{"formula": "SiH2I2 on a Si(100)-(2×1) slab whose dimers each hold one OH and one H, with all OH on the same side of the row", "case": "0.85 intact molecules per nm²", "xc": "r2SCAN+rVV10", "adsorption-induced deformation energy of the surface [eV]": 0.04, "deformation energy of the adsorbate [eV]": 0.02, "ΔE_int of the deformed adsorbate and slab [eV]": -0.57, "change in nonlocal dispersion energy on adsorption [eV]": -0.29, "zero-point energy change upon adsorption (ΔZPE) [eV]": 0.02, "highest-frequency harmonic mode of the adsorbate [cm⁻¹]": 2283}
{"formula": "SnCl4 on hydroxylated monoclinic HfO2(-111) with 2.3 terminal and 2.3 bridging OH per nm²", "case": "0.76 intact molecules per nm²", "xc": "r2SCAN+rVV10", "remark": "a bond of the surface opens", "adsorption-induced deformation energy of the surface [eV]": 1.40, "deformation energy of the adsorbate [eV]": 1.78, "ΔE_int of the deformed adsorbate and slab [eV]": -5.35, "change in nonlocal dispersion energy on adsorption [eV]": -0.64, "zero-point energy change upon adsorption (ΔZPE) [eV]": 0.03, "highest-frequency harmonic mode of the adsorbate [cm⁻¹]": 373}
{"formula": "ZnMe2 adsorbed on hydroxylated anatase TiO2(001), with 4.7 terminal OH per nm²", "case": "0.78 intact molecules per nm²", "xc": "r2SCAN+rVV10", "remark": "the real surface's reconstruction is left out", "adsorption-induced deformation energy of the surface [eV]": 0.06, "deformation energy of the adsorbate [eV]": 0.08, "ΔE_int of the deformed adsorbate and slab [eV]": -0.75, "change in nonlocal dispersion energy on adsorption [eV]": -0.26}
{"formula": "Hf(NEt2)4 adsorbed on α-cristobalite SiO2(101) with 4.9 single silanols per nm²", "case": "0.61 intact molecules per nm²", "xc": "r2SCAN+rVV10", "remark": "at best metastable, as a reacted form is lower in r2SCAN+rVV10", "adsorption-induced deformation energy of the surface [eV]": 0.29, "deformation energy of the adsorbate [eV]": 0.27, "ΔE_int of the deformed adsorbate and slab [eV]": -1.72, "change in nonlocal dispersion energy on adsorption [eV]": -0.78}
{"formula": "WOCl4(ads) on bare α-phase Al2O3(0001)", "case": "0.73 intact molecules per nm²", "xc": "r2SCAN+rVV10", "remark": "partly dissociated, with a bond stretched by over 18%; at best metastable, as a reacted form is lower in r2SCAN+rVV10; a bond of the surface opens", "adsorption-induced deformation energy of the surface [eV]": 4.64, "deformation energy of the adsorbate [eV]": 3.16, "ΔE_int of the deformed adsorbate and slab [eV]": -10.78, "change in nonlocal dispersion energy on adsorption [eV]": -0.48, "zero-point energy change upon adsorption (ΔZPE) [eV]": 0.03, "highest-frequency harmonic mode of the adsorbate [cm⁻¹]": 917}
{"formula": "tBuCOOH adsorbed on bare Ru(0001)", "case": "0.99 intact molecules per nm²", "xc": "r2SCAN+rVV10", "adsorption-induced deformation energy of the surface [eV]": 0.05, "deformation energy of the adsorbate [eV]": 0.14, "ΔE_int of the deformed adsorbate and slab [eV]": -1.46, "change in nonlocal dispersion energy on adsorption [eV]": -0.44}
{"formula": "SiHMe3 adsorbed on bare TiN(111), ending in Ti", "case": "coverage 1.08 per nm², intact", "xc": "r2SCAN+rVV10", "remark": "the slab's magnetism is unchecked; the slab's magnetism is probably much exaggerated; at best metastable, as a reacted form is lower in r2SCAN+rVV10", "adsorption-induced deformation energy of the surface [eV]": 0.01, "deformation energy of the adsorbate [eV]": 0.25, "ΔE_int of the deformed adsorbate and slab [eV]": -1.28, "change in nonlocal dispersion energy on adsorption [eV]": -0.43}
{"formula": "PCl3 on unpassivated, bare W(110)", "case": "0.88 intact molecules per nm²", "xc": "r2SCAN+rVV10", "remark": "at best metastable, as a reacted form is lower in r2SCAN+rVV10", "adsorption-induced deformation energy of the surface [eV]": 0.16, "deformation energy of the adsorbate [eV]": 0.54, "ΔE_int of the deformed adsorbate and slab [eV]": -3.30, "change in nonlocal dispersion energy on adsorption [eV]": -0.54, "zero-point energy change upon adsorption (ΔZPE) [eV]": 0.00, "highest-frequency harmonic mode of the adsorbate [cm⁻¹]": 495}